Calculated properties

r2SCAN run on MgZnO2 [Pmc21, orthorhombic], Cu interstitial (Cu_i), atomically ordered alloy finished: net atomic charge of Cu from Bader analysis, defect charge state +2 = 1.04 e, net atomic charge of Cu from Bader analysis, defect charge state +1 = 0.53 e